Task: estimate the transition-state theory on ωB97M-V//r2SCAN+rVV10 result for the reaction N-H* + SiH3(NSi2H6) → N-SiH3* + disilazane on amorphous Si3N4 film surface with NH2 and NH site densities of 4.3 and 4.3 nm⁻², respectively (10 Pa gas pressure, 1.16 nm² cell) (remark: r2SCAN+rVV10 missed its lab check on sticking probabilities; its edge-sharing tetrahedra may be unusually reactive; one patch of a glass that a learned potential made; the slab has a lower form; with estimated vibrations).
Answer: log10 of the net turnover frequency in s⁻¹ at 150 °C, neglecting competing reactions -5.5, log10 of the net turnover frequency in s⁻¹ at 250 °C, neglecting competing reactions -4.7, log10 of the net turnover frequency in s⁻¹ at 350 °C, neglecting competing reactions -4.1 and log10 of the net turnover frequency in s⁻¹ at 450 °C, neglecting competing reactions -3.7